r²SCAN predicts that neutral yttrium on the platinum site (YPt) in Ga3PtY (I-4m2) (25-atom host supercell, chemical potentials taken from the elemental phases) has a formation energy E_f of 2.60 eV.

GGA-PBEsol gives a neutral vacancy on the oxygen sublattice (VO) (next to 1 W) in tetragonal tungstic oxide (P4/ncc) (W-rich case, periodic cell with 32 atoms) a formation energy E_f of 0.21 eV.

PET-MAD-S 1.6 (machine-learned potential) predicts that a neutral vacancy on the niobium sublattice (VNb) in NbP (niobium monophosphide) (I41md) (P-rich case, periodic cell with 36 atoms) has a formation energy E_f of 1.07 eV.

LDA gives a neutral vacancy on the arsenic sublattice (VAs) (next to 4 Ga) in Al2Ga2InAs5 (Cm) (30-atom host supercell, chemical potentials taken from the elemental phases) (remark: doubtful: it includes the strain energy of another functional's geometry) a formation energy E_f of 3.43 eV.

PBE+D3(BJ) predicts that a neutral vacancy on the gallium sublattice (VGa) (site 3 of 4) in δ-gallium(II) selenide (Ga-rich case, periodic cell with 48 atoms) has a formation energy E_f of 2.58 eV.

optB86b-vdW predicts that a neutral vacancy on the boron sublattice (VB) in PbB2SnO6 (R-3) (40-atom host supercell, chemical potentials taken from the elemental phases) (remark: doubtful: it includes the strain energy of another functional's geometry) has a formation energy E_f of 9.80 eV.

rVV10 predicts that a neutral Mo-on-Se antisite (site 1 of 7) in W2Mo2Se7Te (Cm) (24-atom cell, from the pure elements) has a formation energy E_f of 4.81 eV.

rSCAN predicts that a neutral O vacancy (site 2 of 4) in Lu2Si4TaNbO16 (P-4m2) (24-atom cell, from the pure elements) (remark: doubtful: it includes the strain energy of another functional's geometry) has a formation energy E_f of 5.93 eV.

r²SCAN gives a neutral As-on-B antisite in GaBPAs (P3m1) (36-atom cell, from the pure elements) a formation energy E_f of 0.86 eV.

LAK predicts that a neutral vacancy on the scandium sublattice (VSc) in O3-ScNaO2 (28-atom host supercell, chemical potentials taken from the elemental phases) (remark: doubtful: it includes the strain energy of another functional's geometry) has a formation energy E_f of 13.62 eV.

PET-OMat-S (machine-learned potential) gives a neutral vacancy on the silver sublattice (VAg) in AgTaO3 (silver tantalate) (R-3c) (40-atom host supercell, chemical potentials taken from the elemental phases) a formation energy E_f of -0.20 eV.

r²SCAN predicts that a neutral vacancy on the titanium sublattice (VTi) in TiHfSi4 (Amm2) (30-atom host supercell, chemical potentials taken from the elemental phases) (remark: doubtful: it includes the strain energy of another functional's geometry) has a formation energy E_f of 2.77 eV.

GGA-PBE predicts that a neutral As-on-W antisite in TaWAs4 (Cm) (36-atom cell, from the pure elements) has a formation energy E_f of 1.74 eV.

r2SCAN+D3(BJ) predicts that neutral sulfur on the tungsten site (SW) (next to 6 S) in W2S3Se (P3m1) (24-atom host supercell, chemical potentials taken from the elemental phases) has a formation energy E_f of 6.66 eV.

PET-OMAD-S (machine-learned potential) gives a neutral H interstitial in C49 TiSi2 (Cmcm) (30-atom cell, Si-rich) a formation energy E_f of 0.76 eV.

MACE-MPA-0 (machine-learned potential) predicts that a neutral Ga-on-P antisite (site 3 of 5) in Ga6P5As (P3m1) (36-atom cell, from the pure elements) has a formation energy E_f of 1.52 eV.

LDA gives a neutral F interstitial in TiMoTe4 (P-6m2) (under +1.5% of biaxial strain in the (0001) plane, 24-atom cell, from the pure elements) a formation energy E_f of -3.17 eV.

GGA-PBEsol gives a neutral vacancy on the phosphorus sublattice (VP) (next to 4 Ta and 2 W) in MoWTaP3 (Amm2) (30-atom host supercell, chemical potentials taken from the elemental phases) a formation energy E_f of 3.68 eV.

PET-OMat-S (machine-learned potential) gives neutral aluminum on the silver site (AlAg) in Al2AgNiRu (I4mm) (25-atom host supercell, chemical potentials taken from the elemental phases) a formation energy E_f of -1.76 eV.

RPBE gives a neutral Se vacancy in trigonal Se (P3221) (27-atom cell, from the pure elements) (remark: doubtful: it includes the strain energy of another functional's geometry) a formation energy E_f of 0.74 eV.

PET-MAD-S 1.6 (machine-learned potential) gives the neutral zirconium self-interstitial (Zr_{i}) in PbZr3Hf2 (P-6m2) (24-atom host supercell, chemical potentials taken from the elemental phases) a formation energy E_f of 4.11 eV.

revPBE predicts that a neutral F interstitial in Y3LuO6 (R3) (30-atom cell, from the pure elements) (remark: doubtful: it includes the strain energy of another functional's geometry) has a formation energy E_f of -0.70 eV.

GGA-PBEsol gives a neutral P-on-N antisite (site 1 of 5) in Al6N5P (P3m1) (36-atom cell, from the pure elements) a formation energy E_f of 2.99 eV.

r²SCAN gives a neutral Ga interstitial in InGa3N4 (P63mc) (48-atom cell, from the pure elements) a formation energy E_f of 6.94 eV.